Calculated properties

TaCo₂Ga (Fm3̄m) by LDA → density of states within about 0.2 eV of the Fermi energy 0.905 states/eV per atom, ⟨vF⟩ 2.144 10⁵ m/s, DOS spin polarization near EF -10.59 %, maximum local spin moment 0.670 Bohr magnetons
Ru₂NiCuAl₂ (P4mm), neutral nickel antisite on the aluminum site (8-fold site), vs. pure elements, 24 atoms/cell by PBEsol → defect formation enthalpy ΔHf 1.62 eV